[PBEsol+D3] BiSb3Se3Te3 [Cm], isolated sheet, 1 layer: computed minimum direct band gap = 1.079 eV
[GLLB-SC] Cd6Te3S2Se [Cm]: effective mass of electrons = 0.11 mₑ